{"formula": "ReRh2Pt2", "sg": "C2/m", "xc": "r²SCAN", "volume [Å³ per atom]": 14.4}